With r²SCAN-L, we obtain for a neutral Ti vacancy defect (Vac_Ti) (site 2 of 2) in Zr2Ti4MoN7 (space group #2) (supercell of 42 atoms) an average DOS within approximately ±0.4 eV of the Fermi level of 0.411 states/eV per atom.

With r2SCAN, we obtain for Pt substituting for Co (site 1 of 8) in Rh5Co8Ni3 (space group P3m1) (4.17% Pt) an average DOS within approximately ±0.4 eV of the Fermi level of 0.935 states/eV per atom, a degree of spin polarisation around EF of -43.18 %, a net spin magnetization integrated over the cell of 56.23 Bohr magnetons and a maximum spin magnetic moment on a single atom of 2.024 Bohr magnetons.

With PBEsol, we obtain for MgLaPtGe2 (space group #119) an average DOS within approximately ±0.4 eV of the Fermi level of 0.255 states/eV per atom.

Calculations on a Lu-on-Mn substitution (Lu_Mn) in AlB2-type MnB2 (on 1 of 8 sublattice sites) with vdW-DF2 yield an average DOS within approximately ±0.4 eV of the Fermi level of 0.381 states/eV per atom, a degree of spin polarisation around EF of 5.03 %, a net spin magnetization integrated over the cell of 3.154 Bohr magnetons and a maximum spin magnetic moment on a single atom of 2.430 Bohr magnetons.

Calculations on Sb substituting for Ni in L12 Ni3Ge (space group Pm-3m) (8.33% Sb) with HISS yield an average DOS within approximately ±0.4 eV of the Fermi level of 0.374 states/eV per atom.

Calculations on Cu4In (space group C2/c) with LDA yield an average DOS within approximately ±0.4 eV of the Fermi level of 0.290 states/eV per atom.

With WC, we obtain for Ta2Ga (space group #139) an average DOS within approximately ±0.4 eV of the Fermi level of 0.797 states/eV per atom.

Calculations on Ta4Nb (space group #87) with TM yield an average DOS within approximately ±0.4 eV of the Fermi level of 1.339 states/eV per atom.

Calculations on a neutral H interstitial defect (H_i) in Ru3Sn2S2 (space group #166) (supercell of 28 atoms) with r²SCAN+SOC yield an average DOS within approximately ±0.4 eV of the Fermi level of 0.737 states/eV per atom.

With v2-sregTM, we obtain for a Co-on-Pt substitution (Co_Pt) in L12 TiPt3 (on 1 of 24 sublattice sites) an average DOS within approximately ±0.4 eV of the Fermi level of 0.602 states/eV per atom.

With vdW-DF-cx, we obtain for a Hf-on-Sr substitution (Hf_Sr) in SrPdZnGa (space group #160) (on 1 of 8 sublattice sites) an average DOS within approximately ±0.4 eV of the Fermi level of 0.494 states/eV per atom.

Calculations on an Al-on-Zn substitution (Al_Zn) in LaPt2ZnSi (space group #129) (12.5% Al substitution) with vdW-DF-cx yield an average DOS within approximately ±0.4 eV of the Fermi level of 0.690 states/eV per atom.